Calculated properties

## 4H-SiC/SiO<sub>2</sub> heterostructure formed on the polar faces (model no. 4), C atom (bonded to 2 H at 1.08 to 1.09 Å and 2 C at 1.60 Å; bonded to the added H; 0.6 Å into the 4H-SiC from the interface at the Si face (0001) of 4H-SiC) at a regular C-C bond with added H (charge -1; 0.5 Å into the 4H-SiC from the interface at the Si face (0001) of 4H-SiC) in a stack
r2SCAN ΔSCF on HSE06 geometries results
remark: atoms' shifts narrowly missed their lab check; one small model of the interface; the named bond stays whole, and another breaks
C 1s binding energy shift with respect to the same atom without the defect: -1.79 eV

## C in Fd-3m, W on C's site, charge +2, atom: C with 3 C at 1.47 to 1.63 Å and 1 W at 1.82 Å, 1.8 Å from the defect
PBEsol ΔSCF on r2SCAN geometries results
remark: such values missed their lab check
C 1s BE shift vs. pristine crystal: 1.11 eV

## Mo(110) with half a monolayer of O adsorbed at three-fold hollows in a (2×1) pattern, C atom (bonded to H and 2 C; one of 5 alike) of intact adsorbed benzaldehyde, adsorption density 0.89 nm⁻²
r2SCAN ΔSCF on r2SCAN+rVV10 geometries results
remark: not checked against measurements
core-level C 1s binding-energy shift (relative to C bonded to H and 2 C in gaseous benzaldehyde, 1.38 and 1.39 Å from its heavy neighbours, after adding the adsorbate-free surface's work function): -1.74 eV
initial-state part of the C 1s shift (relative to C bonded to H and 2 C in gaseous benzaldehyde, 1.38 and 1.39 Å from its heavy neighbours, after adding the adsorbate-free surface's work function): 0.22 eV
final-state (screening) part of the C 1s shift (relative to C bonded to H and 2 C in gaseous benzaldehyde, 1.38 and 1.39 Å from its heavy neighbours, after adding the adsorbate-free surface's work function): -1.96 eV

## β-Si<sub>3</sub>N<sub>4</sub>(0001) surface with 6.0 NH<sub>2</sub> and 6.0 NH groups per nm², C atom (in C6H18N3Ti; bonded to 3 H and N; one of 6 alike) of the adsorbed product of the step N-H* + Ti(NMe2)4 → N-Ti(NMe2)3* + HNMe2, adsorption density 0.67 nm⁻²
r2SCAN ΔSCF on r2SCAN+rVV10 geometries results
remark: not checked against measurements; the product may have lower forms
C 1s BE shift (ref. C bonded to 3 H and N in TDMAT gas): -0.95 eV
initial-state part of the C 1s shift (relative to C bonded to 3 H and N in gaseous Ti(NMe2)4): -0.16 eV
final-state (screening) part of the C 1s shift (relative to C bonded to 3 H and N in gaseous Ti(NMe2)4): -0.79 eV

## adsorbate-free Cu(111), C atom (bonded to 3 H and O; one of 4 alike) of intact adsorbed Hf(OMe)4, adsorption density 1.14 nm⁻²
PBEsol ΔSCF on r2SCAN+rVV10 geometries results
remark: not checked against measurements
core-level C 1s binding-energy shift (relative to C bonded to 3 H and O in gaseous Hf(OMe)4, after adding the adsorbate-free surface's work function): -0.86 eV

## dehydrated a-SiO<sub>2</sub> (strained, exposed Si sites, 1.4 free OH nm⁻²), C atom (in C2H6N; bonded to 3 H and N; one of 2 alike) of reacted Mo(NMe2)4 (split into C6H18MoN3 (on O) and C2H6N (on Si)), adsorption density 0.69 nm⁻²
PBEsol ΔSCF on r2SCAN+rVV10 geometries results
remark: not checked against measurements; one small patch, and a learned potential made the glass; the surface is metastable, as it has a lower form; other products may be lower
core-level C 1s binding-energy shift (relative to C bonded to 3 H and N in gaseous Mo(NMe2)4): 0.39 eV

## adsorbate-free Ir(111), C atom (in CH3; bonded to 3 H, and to Ir of the surface) of the adsorbed product of the step InMe3 → InMe2* + Me*, adsorption density 0.98 nm⁻²
RPBE ΔSCF on r2SCAN+rVV10 geometries results
remark: not checked against measurements; the product may have lower forms
C 1s core-level shift (CLS) referenced to C with 3 H and one In as bonded neighbors in the free TMIn molecule, corrected by adding the work function of the adsorbate-free surface: -1.08 eV

## bare amorphous InGaZnO<sub>4</sub> substrate, C atom (in C2H5; bonded to 2 H and C, and to In of the surface) of reacted InEt3 (split into C4H10In (on O) and C2H5 (on In)), adsorption density 0.86 nm⁻²
HSE06 ΔSCF on r2SCAN+rVV10 geometries results
remark: not checked against measurements; one small patch, and a learned potential made the glass; other products may be lower
core-level C 1s binding-energy shift (relative to C bonded to 2 H, C and In in gaseous InEt3): 0.67 eV